Q: What does r2SCAN+rVV10 on rev-vdW-DF2 geometries give for an ordered monolayer of the thiol C7H8S (R-SH → RS* + ½ H2, R = benzyl) on bare Ta(110) (4.35 molecules per nm², 2 per cell) (remark: not checked against measurements; a packing with broken molecules is lower, so the layer may not last)?
A: The reaction energy per molecule (from the uncoated surface and the gas, negative if favourable) is -3.37 eV.

Q: What does r²SCAN give for an H atom (neighbours In at 1.86 Å (which has 4 O), In at 1.94 Å (4 O); nearest O at 2.80 and 2.86 Å) at an O vacancy holding one H (charge -1; as H on metal; the missing O was bonded to 4 In; nearest metals In at 2.0 Å, In at 2.4 Å, Zn at 2.6 Å, In at 2.8 Å and In at 2.8 Å) in amorphous mixed oxide of indium, gallium and zinc in the atomic proportions 10:1:1 (remark: such values missed their lab check, which had only other elements; a learned potential made the glass; it may ionize in a larger cell; metals trap two of the electrons, and in HSE06 such forms are almost never as stable as charge +1; includes a lasting rearrangement of the glass)?
A: The quadrupole coupling C_Q of ²H is 0.067 MHz and the field-gradient asymmetry η is 0.12.

Q: What does r2SCAN+rVV10 give for one triplet O2 molecule in amorphous Al3O3N (at one cell's lowest site, centred 2.43 Å from the nearest atom of the undisturbed glass, closest contact O to O 2.54 Å, at rest) (remark: a learned potential made the glass; bonds of the glass change; the search can miss sites where the gas takes an electron or reacts)?
A: The Bader charge of the molecule is -0.11 e, the share of the free molecule's spin that stays on it is 0.96, the bond length in the molecule is 1.231 Å, the largest displacement of an atom of the glass is 0.79 Å, the strain energy of the glass is 0.41 eV and the strain energy that stays once the gas is removed is 0.23 eV.

Q: What does HSE06 on r2SCAN geometries give for bulk CdTe (F-43m) in which 3.12% of the tellurium sites are occupied by arsenic (impurity density 4.5×10²⁰ cm⁻³) (without spin-orbit coupling, r2SCAN+rVV10 cell size and shape kept as before doping, periodically spaced neutral dopants) (remark: not checked against measurements)?
A: The number of free holes per dopant is 1 and the computed band gap of the undoped host is 1.543 eV.

Task: estimate the HSE06 on r2SCAN geometries result for an O atom (bonded to 3 Ga at 1.87 to 1.99 Å) in amorphous indium gallium oxide with an atomic In:Ga ratio of 1:5 (quenched structure 7, no defects) (remark: such values missed their lab check; a learned potential made the glass).
Answer: quadrupole coupling C_Q of ¹⁷O 3.41 MHz

Q: What does PBEsol ΔSCF on r2SCAN+rVV10 geometries give for a C atom (bonded to 3 H and Si; C-Si 1.85 Å) of intact adsorbed SiMe2Cl2 on OH-terminated m-HfO₂(1̄11) (terminal OH: 2.3 nm⁻², bridging OH: 2.3 nm⁻²) (adsorbed at an areal density of 0.76/nm²) (remark: not checked against measurements; partly dissociated, with a bond stretched by over 18%; at best metastable, as a reacted form is lower)?
A: The core-level C 1s binding-energy shift (relative to C bonded to 3 H and Si in gaseous SiMe2Cl2) is -1.25 eV.

Task: estimate the GGA-PBEsol result for a solute F atom at the coincidence boundary between the (0001) faces of Ru and Ti (1.01 nm² of interface per solute atom, supercell with 16:13 surface cells, rotation angle 13.9°, in-plane strains in Ti of 2.2% and 2.2%) (remark: not checked against measurements; an idealized interface, with no sites tried inside the Ti; a lower structure may exist; a lower, rearranged form isn't counted).
Answer: segregation energy from a substitutional site in bulk Ru (negative if bound) (most stable site) -5.62 eV

Q: What does r2SCAN+rVV10 give for tetragonal (P42/nmc) Hf0.5Zr0.5O2 with Ba on 3.12% of the cation sites and compensating vacancies on 1.56% of the O sites (clamped to the polar phase's (111) plane at -1% biaxial strain, in its own lowest orientation, one quasi-random Zr16Hf15BaO63 cell) (remark: the tetragonal cell is distorted, and is tetragonal only on average)?
A: The mean Bader charge of Hf is 2.73 e and the mean Bader charge of Zr is 2.69 e.

Q: What does RPBE on r2SCAN geometries give for Ag on Ta's site in amorphous Ta39Al14N47 (mean over sites) (remark: not checked against measurements; a learned potential made the glass; some hops differ from the host atom's; some hops don't start from their lowest state; only 2 sites gave a value; sites were chosen for an easy hop of the host's atom)?
A: The binding energy to a neighbouring Ta vacancy (positive if they attract) is -0.43 eV and the activation energy of the vacancy hop relative to Ta's own (barrier difference less binding) is -0.81 eV.

Q: What does r²SCAN give for the 17 O atoms (those within 4 Å of the defect) at an O vacancy holding one H (charge -1; as H on metal; the missing O was bonded to 2 In and 2 Ga; nearest metals In at 1.6 Å, In at 2.1 Å, Ga at 2.2 Å, Ga at 2.3 Å and Zn at 3.4 Å) in amorphous In-Ga-Zn oxide (In:Ga:Zn = 2:3:1) (remark: not checked against measurements; a learned potential made the glass; metals trap two of the electrons, and in HSE06 such forms are almost never as stable as charge +1; without the cell's charged background, about 0.2 eV higher per unit of positive charge)?
A: The mean initial-state O 1s binding-energy shift (relative to the same atoms without the defect) is -0.06 eV.

Q: What does r²SCAN give for an O atom (bonded to 1 In and 3 Ga; to 1 In and 2 Ga without the defect; 3.99 Å from the defect) at an O vacancy (charge +2; the missing O was bonded to 1 In and 2 Ga; nearest metals Ga at 2.1 Å, Ga at 2.2 Å, In at 2.9 Å, In at 3.3 Å and Ga at 3.4 Å) in amorphous indium gallium oxide with an atomic In:Ga ratio of 1:2 (remark: such values missed their lab check; a learned potential made the glass; the sign means little, as η is near 1)?
A: The quadrupole coupling C_Q of ¹⁷O is -3.97 MHz and the field-gradient asymmetry η is 0.94.

Task: estimate the rev-vdW-DF2//r2SCAN+rVV10 result for the reaction Zr* + 4 F* + CH3CN(g) → Zr vacancy + ZrF4(CH3CN)(g) at a top Zr atom (originally bonded to 6 F; already out on the surface, 6.4 Å from its lattice site) on fluorinated monoclinic ZrO2(-111), with 18.0 F per nm² (in a rebuilt form of the surface, 1.33 nm² cell) (remark: not checked against measurements; the surface has many rebuilt forms, and lower ones may exist; the surface is metastable, as it has a lower form).
Answer: overall reaction energy per atom removed 1.30 eV